Simulation summary

We ran r²SCAN + SOC on Ba2SiSe3S (space group P2_1/m, #11) and found that its valence spin splitting is 0.00 meV, its valence spin splitting coefficient α is 0.00 eV Å, its conduction spin splitting is 0.00 meV and its conduction spin splitting coefficient α is 0.00 eV Å.
When OsRuSrP2 (space group I-4m2, #119) is calculated with DFT-r2SCAN, the states at the Fermi level per eV per atom of its element (Sr 4d) is 0.14, the states at the Fermi level per eV per atom of its element (Ru 4d) is 0.46, the states at the Fermi level per eV per atom of its element (Os 5d) is 0.42 and the states at the Fermi level per eV per atom of its element (P 3p) is 0.20.
When AgBaNaGeS4 (space group I-4, #82) is calculated with r²SCAN + SOC, the valence spin splitting is 0.00 meV and the conduction spin splitting is 0.00 meV.
When AlZn2Pt4Y (space group R-3m, #166) is calculated with DFT-r2SCAN, the permittivity at 633 nm (ε1) is -9.8 and the permittivity at 633 nm (ε2) is 16.